Simulation summary

Sc2Mg [Cmcm] | vdW-DF-cx | density of states within about 0.2 eV of the Fermi level 1.399 states/eV per atom
VTiC2 [P-6m2] | GGA-PBEsol | density of states within about 0.2 eV of the Fermi level 0.350 states/eV per atom | mean Fermi velocity 4.334 10⁵ m/s | shear modulus (Hill average) 82.87 GPa | Young's modulus (Hill average) 222.2 GPa | Poisson's ratio (Hill average) 0.341
GaTe [R-3m], -0.75% uniaxial deformation along [11-20] | rVV10 | density of states within about 0.2 eV of the Fermi level 0.038 states/eV per atom | energy relative to the unstrained cell 0.306 meV/atom | uniaxial stress, positive in tension -0.422 GPa
Sn2Cu2NiAg3 [Amm2] | DFT-LDA | density of states within about 0.2 eV of the Fermi level 0.388 states/eV per atom
Zn4MnZr [F-43m] | SCAN+rVV10 | density of states within about 0.2 eV of the Fermi level 0.517 states/eV per atom | spin polarisation near the Fermi level -42.93 % | largest spin moment on one atom 3.310 μB
Ti5Si [R32] | rev-vdW-DF2 | density of states within about 0.2 eV of the Fermi level 0.952 states/eV per atom
NiPdIn2 [P4/mmm] | rev-vdW-DF2 | density of states within about 0.2 eV of the Fermi level 0.414 states/eV per atom | mean Fermi velocity 7.744 10⁵ m/s
IrIn2 [Fm-3m] | HSE | density of states within about 0.2 eV of the Fermi level 0.401 states/eV per atom | mean Fermi velocity 10.36 10⁵ m/s